Computed values

InPd in Pm-3m, No. 221, Ti replacing In (TiIn), 1 in 16 by PBEsol -> DOS near EF (about ±0.4 eV) 0.456 states/eV per atom
SrIrSi in P213 by optPBE-vdW -> DOS near EF (about ±0.4 eV) 0.591 states/eV per atom
dicobalt boride in I4/mcm, No. 140, Hf replacing Co (HfCo), 1 in 16 by HSE06 -> DOS near EF (about ±0.4 eV) 0.212 states/eV per atom, spin polarisation in the vicinity of the Fermi level 22.55 %, total spin magnetic moment of the cell 21 μ_B, largest on-site spin moment 1.857 μ_B
Co3MoSi4 in R3, No. 146, Ga replacing Si (GaSi) (next to 6 Co, 1 Mo and 6 Si), 1 in 16 by HSE06 -> DOS near EF (about ±0.4 eV) 0.374 states/eV per atom
HfFe4Ge2 in P42/mnm, neutral Hf-on-Fe antisite, 28-atom cell by PBEsol (remark: doubtful) -> DOS near EF (about ±0.4 eV) 0.888 states/eV per atom, spin polarisation in the vicinity of the Fermi level -1.12 %, total spin magnetic moment of the cell 11.88 μ_B, largest on-site spin moment 1.151 μ_B
Ba3ScPb2O9 in P-3m1, Cd substituting for Pb, 1 in 4 by AM05 -> DOS near EF (about ±0.4 eV) 0.735 states/eV per atom
Ca3PtZn8 in R-3m, No. 166, Cu replacing Zn (CuZn) (6-fold site), 1 in 32 by r²SCAN -> DOS near EF (about ±0.4 eV) 0.409 states/eV per atom
Mg2Ni3Si in R-3m, neutral Mg-on-Ni antisite, 24-atom cell by SCAN -> DOS near EF (about ±0.4 eV) 0.400 states/eV per atom
HfN6Ti4Zr in P3m1, No. 156 by LDA -> DOS near EF (about ±0.4 eV) 0.397 states/eV per atom
Ir3Rh2 in I4/mmm, No. 139, Co replacing Rh (CoRh), 1 in 10 by HSE06 -> DOS near EF (about ±0.4 eV) 0.760 states/eV per atom, spin polarisation in the vicinity of the Fermi level 0.53 %, largest on-site spin moment 2.435 μ_B
Se8SiTa4 in F-43m, No. 216, As replacing Si (AsSi), 1 in 4 by r2SCAN+SOC -> DOS near EF (about ±0.4 eV) 0.461 states/eV per atom
CaCd3O4 in P4/mmm, No. 123 by r²SCAN -> DOS near EF (about ±0.4 eV) 0.039 states/eV per atom